K₂CuAlAs₂ in Ibam
functional: r2SCAN+rVV10
incompressibility: 34 GPa